DFT results

α-copper gallium oxide, point defect Nb_Ga, doped with 14.3% niobium | r2SCAN meta-GGA (remark: doubtful: differences from other cells or methods may come from unequal k-meshes, smearings or other settings) | largest spin moment on one atom: 1.336 μB
Sr2Fe2OSe2F2(100) surface (I4/mmm, tetragonal), slab thickness = 4.0 Å | HSEsol | largest spin moment on one atom: 3.460 μB
RbFeGaF6 (P312, trigonal) | GGA-PBEsol | largest spin moment on one atom: 3.529 μB
4Hb-TaS2 (P63/mmc), Gd substituting for Ta (site 2 of 2), 6.25% Gd | r²SCAN+D3(BJ) | largest spin moment on one atom: 6.788 μB
elpasolite K2NaCrF6 | r²SCAN+rVV10 | largest spin moment on one atom: 2.539 μB
Cd12Zn4S4AsSe11 (P3m1) | PBEsol0 (remark: doubtful: the k-mesh, or the interpolation on it, may be too coarse) | largest spin moment on one atom: 0.000 μB
Si20C19Br (P3m1, trigonal) | HSE06 hybrid DFT (remark: doubtful) | largest spin moment on one atom: 0.094 μB
Sr2FeReO6 (I4/m), (100) surface, 11.0 Å film | r2SCAN meta-GGA (remark: doubtful) | largest spin moment on one atom: 3.665 μB